First-principles data

According to r2SCAN ΔSCF on HSE06 geometries, a Si atom (bonded to 1 O at 1.83 Å and 3 C at 1.85 to 1.86 Å; 1.9 Å from the defect's centre; 2.3 Å into the 4H-SiC from the interface) at a C vacancy (charge +1; spin moment 1 μB; 2.2 Å into the 4H-SiC from the interface) in a stack of 4H-SiC(112̄0) with an overlayer of SiO₂ (remark: atoms' shifts narrowly missed their lab check; one small model of the interface; the mean of any spin-split line; atoms move off their sites; the frozen core made Si's shifts 12% too large in test molecules) has a core-level Si 2p binding-energy shift (relative to the mean line inside the 4H-SiC without the defect) of 1.49 eV. According to PBEsol ΔSCF on HSE06 geometries, a Si atom (bonded to 1 H at 1.70 Å, 3 Si at 2.32 to 2.33 Å and 1 Ge at 2.56 Å; bonded to the added H; 7.7 Å into the Si0.75Ge0.25 from the interface) at interstitial H (charge -1; 8.7 Å into the Si0.75Ge0.25 from the interface) in a stack of SiO₂ on Si₀.₇₅Ge₀.₂₅(001) biaxially strained to the Si lattice constant (remark: atoms' shifts narrowly missed their lab check; one small model of the interface; the alloy is an ordered stand-in; the frozen core made Si's shifts 12% too large in test molecules) has a core-level Si 2p binding-energy shift (relative to the same atom without the defect) of -0.45 eV, an initial-state part of the Si 2p shift (relative to the same atom without the defect) of -0.48 eV and a final-state (screening) part of the Si 2p shift (relative to the same atom without the defect) of 0.03 eV.